Simulation summary

Task: estimate the HSE06 on r2SCAN geometries result for an O atom (bonded to 4 Zn at 1.94 to 1.99 Å) in Ga-Zn-O in the amorphous phase (Ga:Zn at. ratio 1:2) (sample 7, generated by quenching, no defect introduced) (remark: such values missed their lab check; a learned potential made the glass).
Answer: ¹⁷O quadrupolar coupling constant C_Q 1.41 MHz

Task: estimate the LAK on r2SCAN geometries result for an O atom (bonded to 1 Ga and 2 Zn; 3.62 Å from the defect) at interstitial H (charge -1; as H on metal; nearest metals Zn at 1.7 Å, Zn at 1.8 Å, Zn at 2.3 Å, Zn at 2.4 Å and Zn at 2.7 Å) in Ga-Zn-O in the amorphous phase (Ga:Zn at. ratio 1:1) (remark: such values missed their lab check; a learned potential made the glass; usually not the lowest form at this charge; includes a lasting rearrangement of the glass).
Answer: ¹⁷O quadrupolar coupling constant C_Q 4.29 MHz

Task: estimate the DFT-r2SCAN result for an O atom (bonded to 2 In and 1 Ga; to 2 In and 2 Ga without the defect; 2.80 Å from the defect) at an O vacancy (charge +2; the missing O was bonded to 3 Ga; nearest metals Ga at 2.2 Å, Ga at 2.5 Å, Ga at 2.6 Å, Ga at 2.8 Å and Ga at 3.1 Å) in In-Ga-O in the amorphous phase (In:Ga at. ratio 2:1) (remark: such values missed their lab check; a learned potential made the glass; the structure isn't a minimum in HSE06).
Answer: ¹⁷O quadrupolar coupling constant C_Q 3.85 MHz and EFG asymmetry parameter η 0.84

Q: What does LAK on r2SCAN geometries give for an O atom (bonded to 2 Ga and 1 Zn; to 3 Ga without the defect; 3.86 Å from the defect) at interstitial H (charge -1; as a hydroxyl; nearest metals Ga at 2.3 Å, Zn at 2.5 Å, Ga at 2.7 Å, Zn at 2.8 Å and Ga at 2.9 Å) in amorphous Ga-Zn oxide (Ga:Zn = 2:1) (remark: such values missed their lab check; a learned potential made the glass; metals trap two of the electrons)?
A: The ¹⁷O quadrupolar coupling constant C_Q is 5.39 MHz.

Task: estimate the HSE06 on r2SCAN geometries result for an O atom (of a hydroxyl; neighbours Ga at 1.88 Å (which has 5 O), In at 2.59 Å (6 O); H at 0.968 Å; 0.97 Å from the defect) at interstitial H (charge +1; as a hydroxyl; nearest metals Ga at 2.4 Å, Zn at 2.6 Å, In at 3.0 Å, Ga at 3.1 Å and Zn at 3.3 Å) in amorphous 1:3:2 indium-gallium-zinc oxide (remark: such values missed their lab check; a learned potential made the glass; the sign means little, as η is near 1).
Answer: ¹⁷O quadrupolar coupling constant C_Q 7.46 MHz and EFG asymmetry parameter η 0.85

Task: estimate the HSE06 on r2SCAN geometries result for an O atom (bonded to 2 In and 1 Ga; to 3 In and 1 Ga without the defect; 3.72 Å from the defect) at an O vacancy (charge +2; the missing O was bonded to 3 In and 1 Ga; nearest metals In at 2.0 Å, In at 2.1 Å, Ga at 2.3 Å, In at 2.5 Å and Ga at 3.3 Å) in In-Ga-O in the amorphous phase (In:Ga at. ratio 1:1) (remark: such values missed their lab check; a learned potential made the glass).
Answer: ¹⁷O quadrupolar coupling constant C_Q 6.05 MHz

Task: estimate the DFT-r2SCAN result for an O atom (bonded to 2 Ga and 1 Zn at 1.82 to 2.06 Å) in Ga-Zn-O in the amorphous phase (Ga:Zn at. ratio 5:1) (sample 7, generated by quenching, no defect introduced) (remark: such values missed their lab check; a learned potential made the glass).
Answer: ¹⁷O quadrupolar coupling constant C_Q 4.49 MHz and EFG asymmetry parameter η 0.70

Task: estimate the HSE06 on r2SCAN geometries result for an O atom (bonded to 4 In at 2.06 to 2.36 Å) in amorphous 5:1:3 indium-gallium-zinc oxide (sample 6, generated by quenching, no defect introduced) (remark: such values missed their lab check; a learned potential made the glass).
Answer: ¹⁷O quadrupolar coupling constant C_Q 1.67 MHz

Task: estimate the HSE06 on r2SCAN geometries result for an O atom (bonded to 1 In, 1 Ga and 1 Zn; to 1 In, 2 Ga and 1 Zn without the defect; 3.88 Å from the defect) at interstitial H (charge -1; as H on metal; nearest metals In at 1.9 Å, In at 2.1 Å, Ga at 2.8 Å, In at 3.0 Å and Ga at 3.0 Å) in amorphous In-Ga-Zn oxide (In:Ga:Zn = 1:4:1) (remark: such values missed their lab check; a learned potential made the glass; usually not the lowest form at this charge; the sign means little, as η is near 1).
Answer: ¹⁷O quadrupolar coupling constant C_Q -4.87 MHz

Task: estimate the DFT-r2SCAN result for an O atom (bonded to 3 In and 1 Zn; 3.04 Å from the defect) at an O vacancy holding one H (charge +1; as H on metal; the missing O was bonded to 3 In and 1 Zn; nearest metals In at 2.3 Å, In at 2.4 Å, In at 2.4 Å, Zn at 2.7 Å and In at 2.9 Å) in In-Zn-O in the amorphous phase (In:Zn at. ratio 2:1) (remark: such values missed their lab check; a learned potential made the glass; the structure isn't a minimum in HSE06; includes a lasting rearrangement of the glass).
Answer: ¹⁷O quadrupolar coupling constant C_Q -1.25 MHz and EFG asymmetry parameter η 0.29

Task: estimate the HSE06 on r2SCAN geometries result for an O atom (bonded to 2 In and 1 Ga; 3.88 Å from the defect) at an O vacancy with one H 4.3 Å away (charge +1; as H on metal; the missing O was bonded to 2 In and 1 Ga; the metals nearest to the vacant site are Ga at 1.9 Å, In at 2.4 Å, In at 2.9 Å, Zn at 3.3 Å and Zn at 4.0 Å) in InGaZnO$_{4}$ (amorphous, low density, 4.75 g/cm³) (remark: such values missed their lab check; a learned potential made the glass).
Answer: ¹⁷O quadrupolar coupling constant C_Q 3.28 MHz

Q: What does DFT-r2SCAN give for an O atom (bonded to 2 In and 1 Ga; 2.99 Å from the defect) at interstitial H (charge +1; as a hydroxyl; nearest metals Ga at 2.5 Å, Ga at 2.6 Å, Ga at 2.8 Å, Ga at 2.9 Å and In at 3.1 Å) in amorphous In-Ga oxide (In:Ga = 1:2) (remark: such values missed their lab check; a learned potential made the glass; includes a lasting rearrangement of the glass)?
A: The ¹⁷O quadrupolar coupling constant C_Q is 5.35 MHz and the EFG asymmetry parameter η is 0.44.

Q: What does DFT-r2SCAN give for an O atom (neighbours Ga at 1.92 Å (which has 4 O), In at 2.10 Å (6 O), In at 2.13 Å (5 O); 2.61 Å from the defect) at interstitial H (charge -1; as H on metal; nearest metals Ga at 1.6 Å, In at 2.9 Å, In at 3.1 Å, Zn at 3.2 Å and In at 3.3 Å) in amorphous 10:1:1 indium-gallium-zinc oxide (remark: such values missed their lab check; a learned potential made the glass; the structure isn't a minimum in HSE06; usually not the lowest form at this charge)?
A: The ¹⁷O quadrupolar coupling constant C_Q is 5.59 MHz and the EFG asymmetry parameter η is 0.10.

Task: estimate the DFT-r2SCAN result for an O atom (bonded to 1 In and 2 Zn at 1.93 to 2.05 Å) in amorphous 2:1:3 indium-gallium-zinc oxide (sample 4, generated by quenching, no defect introduced) (remark: such values missed their lab check; a learned potential made the glass).
Answer: ¹⁷O quadrupolar coupling constant C_Q 5.05 MHz and EFG asymmetry parameter η 0.69

Task: estimate the HSE06 on r2SCAN geometries result for an O atom (bonded to 2 In, 1 Ga and 1 Zn; 3.23 Å from the defect) at interstitial H (charge +1; as a hydroxyl; nearest metals Zn at 2.5 Å, Zn at 2.6 Å, In at 2.8 Å, In at 2.8 Å and In at 3.2 Å) in amorphous 2:1:2 indium-gallium-zinc oxide (remark: such values missed their lab check; a learned potential made the glass; includes a lasting rearrangement of the glass).
Answer: ¹⁷O quadrupolar coupling constant C_Q -3.56 MHz

Task: estimate the DFT-r2SCAN result for an O atom (bonded to 2 In, 1 Ga and 1 Zn at 1.89 to 2.32 Å) in amorphous 2:3:1 indium-gallium-zinc oxide (sample 7, generated by quenching, no defect introduced) (remark: such values missed their lab check; a learned potential made the glass).
Answer: ¹⁷O quadrupolar coupling constant C_Q 3.41 MHz and EFG asymmetry parameter η 0.57

Task: estimate the DFT-r2SCAN result for an O atom (bonded to 3 In and 1 Ga at 1.91 to 2.52 Å) in amorphous In-Ga oxide (In:Ga = 3:1) (defect-free, quenched sample 8) (remark: such values missed their lab check; a learned potential made the glass).
Answer: ¹⁷O quadrupolar coupling constant C_Q -1.92 MHz and EFG asymmetry parameter η 0.61

Q: What does HSE06 on r2SCAN geometries give for an O atom (bonded to 4 In; 3.00 Å from the defect) at an O vacancy (charge +2; the missing O was bonded to 4 In; nearest metals In at 2.3 Å, In at 2.7 Å, In at 2.7 Å, In at 2.8 Å and In at 3.4 Å) in In-Zn-O in the amorphous phase (In:Zn at. ratio 5:1) (remark: such values missed their lab check; a learned potential made the glass)?
A: The ¹⁷O quadrupolar coupling constant C_Q is 1.91 MHz.

Task: estimate the LAK on r2SCAN geometries result for an O atom (bonded to 2 In, 1 Ga and 1 Zn; to 1 In, 1 Ga and 1 Zn without the defect; 2.88 Å from the defect) at an O vacancy (charge +2; the missing O was bonded to 2 In and 2 Zn; nearest metals In at 2.0 Å, In at 2.2 Å, Zn at 2.6 Å, Zn at 2.9 Å and Zn at 3.1 Å) in amorphous In-Ga-Zn oxide (In:Ga:Zn = 3:1:1) (remark: such values missed their lab check; a learned potential made the glass; includes a lasting rearrangement of the glass).
Answer: ¹⁷O quadrupolar coupling constant C_Q 4.11 MHz

Task: estimate the DFT-r2SCAN result for an O atom (bonded to 2 In and 2 Zn; 2.73 Å from the defect) at an O vacancy (charge +2; the missing O was bonded to 1 In and 3 Zn; nearest metals Zn at 2.2 Å, In at 2.3 Å, Zn at 2.3 Å, Zn at 2.5 Å and Zn at 3.3 Å) in In-Zn-O in the amorphous phase (In:Zn at. ratio 1:5) (remark: such values missed their lab check; a learned potential made the glass).
Answer: ¹⁷O quadrupolar coupling constant C_Q 2.76 MHz and EFG asymmetry parameter η 0.34

Task: estimate the HSE06 on r2SCAN geometries result for an O atom (bonded to 1 In, 1 Ga and 1 Zn; 2.97 Å from the defect) at an O vacancy holding two H (charge +2; as one H on metal and a hydroxyl; the missing O was bonded to 1 In, 1 Ga and 2 Zn; nearest metals Zn at 2.0 Å, Zn at 2.0 Å, In at 2.2 Å, Ga at 2.4 Å and Zn at 3.4 Å) in amorphous 1:1:2 indium-gallium-zinc oxide (remark: such values missed their lab check; a learned potential made the glass).
Answer: ¹⁷O quadrupolar coupling constant C_Q 5.56 MHz

Task: estimate the LAK on r2SCAN geometries result for an O atom (bonded to 3 Ga; to 4 Ga without the defect; 2.82 Å from the defect) at interstitial H (charge +1; as a hydroxyl; nearest metals Ga at 2.3 Å, Ga at 2.4 Å, Ga at 2.7 Å, Ga at 2.7 Å and Ga at 3.0 Å) in Ga$_{2}$O$_{3}$ (amorphous) (remark: such values missed their lab check; a learned potential made the glass).
Answer: ¹⁷O quadrupolar coupling constant C_Q 4.68 MHz

Q: What does HSE06 on r2SCAN geometries give for an O atom (bonded to 2 In and 1 Zn; 3.70 Å from the defect) at an O vacancy (charge +2; the missing O was bonded to 4 In; nearest metals In at 2.3 Å, In at 2.5 Å, In at 2.6 Å, Zn at 3.2 Å and In at 3.4 Å) in amorphous In-Ga-Zn oxide (In:Ga:Zn = 4:2:3) (remark: such values missed their lab check; a learned potential made the glass)?
A: The ¹⁷O quadrupolar coupling constant C_Q is 5.28 MHz.

Q: What does HSE06 on r2SCAN geometries give for an O atom (bonded to 2 Ga and 1 Zn at 1.85 to 1.96 Å) in amorphous 1:3:6 indium-gallium-zinc oxide (sample 5, generated by quenching, no defect introduced) (remark: such values missed their lab check; a learned potential made the glass)?
A: The ¹⁷O quadrupolar coupling constant C_Q is 4.65 MHz.